| Formula | System | Method | Remark | Result |
|---|---|---|---|---|
| a-Ta₂O₅ (4.7 OH/nm²) | reaction O-H* + HfCp2Me2 → O-Hf(C5H5)Me2* + CpH (HfCp2Me2 = bis(cyclopentadienyl)dimethylhafnium), supercell area 1.27 nm², p_gas = 10 Pa | transition-state theory on HSE06-D3(BJ)//r2SCAN+rVV10 | r2SCAN+rVV10 missed its lab check on sticking probabilities; one patch of a glass that a learned potential made; the slab has a lower form; with estimated vibrations | log10(k/s⁻¹) from the adsorbed state at 250 °C -1.4 |
| α-cristobalite SiO2(101) with 4.9 single silanols per nm² | etch step (*NH)2(*O)SiF + HF(g) + HF(g) → (*NH)(*O)SiF2···*NH2 + HF(g) (HF adding across the Si-N back bond, with a second HF as the proton's relay; NH in place of two of the site's O neighbours), 1.63 nm² cell | RPBE//r2SCAN+rVV10 | r2SCAN+rVV10 missed its lab check on barriers; a higher saddle may lie on the way; the saddle covers only a later part of the step; the saddle covers only part of the step | reverse barrier from the adsorbed products 0.28 eV |
| intermediate complex in the ligand exchange B(CH₃)₃ + AlH₃ → BH(CH₃)₂ + AlH₂(CH₃) in the gas phase | singlet, both breaking and forming bonds present | ωB97X-D3(BJ) | - | entropy difference ΔS vs. free reactants (298 K, 1 bar) -162.2 J/(mol K); internuclear distance R(B–Al) of the additional bond between the two reactant fragments 2.21 angstrom; B-Al MBO (additional reactant–reactant bond) 0.33; total Hirshfeld charge of the reactant 1 fragment -0.09 e |
| single Si adatom on bare CoSi2(111), ending in a Si-Co-Si trilayer | - | RPBE | the same calculation in r2SCAN+rVV10 missed its lab check on barriers | lowest hopping diffusion barrier 0.674 eV |
| amorphous hydrogenated silicon carbonitride (a-SiCN:H) containing 39 at.% hydrogen (Si₃₆N₂₂C₂₈H₅₄ model) | reaction Si-C + HCl → Si-Cl + H-C of one molecule with one Si-C bond, 1.92 Å bond selected for a low-energy activated complex, first shell of 2 N and 2 C for the attacked Si, 1 H and 3 Si for the leaving C, Si–C–neighbor angles 93°, 102°, 146° | transition-state theory on r2SCAN+rVV10 | not checked against measurements; the glass is a bond-switching model; may be several orders of magnitude too high; the highest of 2 saddles; rough, as the saddle's unstable mode wasn't resolved; no tunnelling or back reaction | log10 of the rate constant in s⁻¹ from the pre-reaction complex at 25 °C 6.1; decadic logarithm of the rate in s⁻¹, normalised per bond, with the dissolved molecules in equilibrium with 1 bar of gas at 25 °C 5.4 |
| an O vacancy near the interface of amorphous HfO2 on amorphous In2O3 | 2.4 Å into the amorphous In2O3 from interface 1, total charge 0, reaction: the O vacancy + H2 → 2 H on its cations | RPBE + transition-state theory with a kT/h prefactor | one path at one site in one model; a route with other bond changes is lower; may include a change elsewhere in the stack; not checked against measurements | log10 of the ZPE-corrected reverse rate constant in s⁻¹ at 125 °C -1.7; log10 of the ZPE-corrected reverse rate constant in s⁻¹ at 400 °C 4.5 |
| β-Si₃N₄(0001) surface with 6.0 NH₂/nm² and 6.0 NH/nm² | reaction N-H* + MoCl5 → N-MoCl4* + HCl (first ligand exchange), periodic surface cell, 1.50 nm² | transition-state theory on rev-vdW-DF2//r2SCAN+rVV10 | r2SCAN+rVV10 missed its lab check on barriers; a lower path may exist | log10 of the rate constant in s⁻¹ from the adsorbed state at 100 °C 6.0; log10 of the rate constant in s⁻¹ from the adsorbed state at 200 °C 7.2; log10 of the rate constant in s⁻¹ from the adsorbed state at 300 °C 8.0; log10 of the rate constant in s⁻¹ from the adsorbed state at 400 °C 8.6 |
| C-alloyed polar Pca2₁ Hf₀.₅Zr₀.₅O₂ with C on 12.5% of cation sites | at zero stress, single quasirandom Hf₁₄Zr₁₄C₄O₆₄ supercell without domain walls, tensor axes: 1 long axis, 3 along P (P = 0 in fluorite) | r2SCAN+rVV10 | not checked against measurements | piezoelectric tensor element e31 -0.20 C/m2; piezoelectric tensor element e32 -1.18 C/m2; piezoelectric tensor element e15 -0.09 C/m2; piezoelectric tensor element e24 0.52 C/m2 |
| bare α-Al2O3(0001) | etch step *OH + *OH → *O + H2O(g) (H2O forming from OH and a neighbouring OH; once the site has reacted with 2 HCl), 1.37 nm² cell | r2SCAN+rVV10 | not checked against measurements; the initial surface may have a lower form | energy barrier 1.53 eV; reverse barrier from the adsorbed products 0.03 eV; largest cumulative energy rise from any state to a later one on the reaction and desorption pathway 2.89 eV |
| bare rhodium(111) | butanethiol adsorbed, simulation cell cross-section 0.99 nm² | optB88-vdW//r2SCAN+rVV10 | not checked against measurements; its electronic state is in doubt; r2SCAN+rVV10's magnetism here may be an artefact | molecular E_ads, negative for exothermic adsorption -1.62 eV |
| non-crystalline In–Ga–Zn oxide with [In]:[Ga]:[Zn] = 10:1:1 | O atom (bonded to 4 In; 3.58 Å from the defect) at interstitial H (charge +1; as a hydroxyl; nearest metals In at 2.6 Å, In at 2.7 Å, In at 2.7 Å, Ga at 2.9 Å and In at 3.0 Å) | LAK on r2SCAN geometries | such values missed their lab check; a learned potential made the glass | nuclear quadrupole coupling constant C_Q of ¹⁷O -2.46 MHz |
| Cu₂O(100) surface bearing 5.6 bridging OH groups per nm², representing the native oxide of copper | reaction AlMe3 → C3H8Al* + H* (by C-H scission; AlMe3 = trimethylaluminium), simulation cell cross-section 1.43 nm² | HSE06-D3(BJ)//r2SCAN+rVV10 | r2SCAN+rVV10 missed its lab check on barriers; a lower path may exist | transition-state energy relative to the adsorbed state 1.61 eV; E_TS relative to the separated reactants 0.11 eV |
| a-HfO₂ (6.7 OH/nm²) | reaction HfCl4 → HfCl3* + Cl* at a full inhibitor layer of bis(dimethylamino)dimethylsilane (bound by SiMe2(NMe2)2 + H* → SiC4H12N* + C2H7N; 1.7 per nm²), simulation cell cross-section 1.19 nm² | r2SCAN+rVV10 | includes a rearrangement of the surface; one patch of a glass that a learned potential made | TS bond length of the reacting Hf–O pair 2.06 angstrom; transition-state Cl-Hf distance of the reacting pairs, shorter of the two 2.63 angstrom; longer reacting Cl-Hf distance at the transition state 4.37 angstrom |
| non-crystalline In-Ga oxide of metal composition In:Ga = 2:1 | O atom (bonded to 3 In; 2.56 Å from the defect) at an O vacancy holding two H (charge +2; as one H on metal and a hydroxyl; the missing O was bonded to 4 In; nearest metals In at 2.1 Å, In at 2.2 Å, In at 2.3 Å, In at 2.6 Å and In at 3.6 Å) | r2SCAN | such values missed their lab check; a learned potential made the glass | nuclear quadrupole coupling constant C_Q of ¹⁷O 5.57 MHz; η (EFG) 0.35 |
| non-crystalline In–Ga–Zn oxide with [In]:[Ga]:[Zn] = 2:1:2 | O atom (bonded to 2 In and 1 Zn; 2.72 Å from the defect) at interstitial H (charge -1; as a hydroxyl; nearest metals Zn at 2.3 Å, In at 2.5 Å, Zn at 2.5 Å, In at 2.6 Å and Ga at 2.7 Å) | r2SCAN | such values missed their lab check; a learned potential made the glass; it may ionize in a larger cell; metals trap two of the electrons, and in HSE06 such forms are almost never as stable as charge +1; includes a lasting rearrangement of the glass | nuclear quadrupole coupling constant C_Q of ¹⁷O 5.13 MHz; η (EFG) 0.74 |
| the Al vacancy on Al-terminated fluorite AuAl2(111) | ideal cut, lowest-energy termination | r2SCAN | this method missed its lab check on pure metals' adatoms; this ideal face wouldn't be stable in equilibrium | migration energy barrier 0.90 eV; Arrhenius activation energy for diffusion (formation + migration), stoichiometric material at 300 °C 1.22 eV |